Calculated properties

monoclinic nickel iridium telluride Ni2IrTe6 in C2/m, monoclinic by r²SCAN+rVV10 → C46 -6.4 GPa
rhombohedral MgB9N in R-3m, rhombohedral by r2SCAN → ab-plane effective electron mass 0.48 mₑ, electron effective mass along the c axis 0.40 mₑ
trigonal scandium copper beryllium phosphide ScCuBeP2 in P3m1, trigonal by r2SCAN → V/N 15 Å3/atom
hexagonal intermetallic HfRhSn in P-62c, hexagonal by r2SCAN → L* 77, redness (a*) -2, b* 1, CIELAB chroma 2
tetragonal intermetallic Y2PtGa10 in I4/mmm, tetragonal by r2SCAN → orbital-resolved DOS at E_F for Y 4d (eV⁻¹ per Y atom) 0.27, orbital-resolved DOS at E_F for Pt 5d (eV⁻¹ per Pt atom) 0.074, orbital-resolved DOS at E_F for Ga 4s (eV⁻¹ per Ga atom) 0.064, orbital-resolved DOS at E_F for Ga 4p (eV⁻¹ per Ga atom) 0.13
orthorhombic lutetium cobalt iridium boride LuCoIr2B2 in Cmmm, orthorhombic by r2SCAN → density of states at the Fermi level 0.27 per eV per atom
monoclinic cobalt chromium oxide Co2CrO5 in C2/c, monoclinic by r²SCAN+U → C46 -5.3 GPa
MgZrN2 in I41/amd by r²SCAN shifted to the HSE06 gap → RI (long-wavelength limit) 2.71, high-frequency dielectric constant ε_∞ 7.36, refractive index at a wavelength of 589 nm 2.93, long-wavelength birefringence 0.045, Δn(589 nm) 0.089, direct optical absorption onset E_onset at 1 μm⁻¹ 2.62 eV
orthorhombic strontium cerium sulfide SrCeS3 in Pnma, orthorhombic by HSE06 → calculated E_g 1.5 eV
tetragonal lanthanum iridium phosphide LaIr2P2 in P4/nmm, tetragonal by r2SCAN → plasma frequency 3.38 eV, r.m.s. Fermi speed 4.60 ×10⁵ m/s, ρλ 21.0 ×10⁻¹⁶ Ω m², lowest plasma frequency ω_p 2.25 eV, maximum Drude plasma frequency 3.82 eV, ρλ along the most favorable axis 16.3 ×10⁻¹⁶ Ω m²
tetragonal intermetallic HfPd14Zn in P4/mmm, tetragonal by r2SCAN → V/N 15 Å3/atom
SrTiO3 in P63/mmc by r²SCAN shifted to the HSE06 gap → real part of the refractive index at 589 nm with the electric field perpendicular to c 2.24, refractive index along the c axis at 589 nm 2.26 [experiment: SrTiO3 (Pm-3m): refractive index 2.409 (single crystal, at 589 nm); SrTiO3 (cubic, Pm-3m): refractive index 2.41 (298 K)]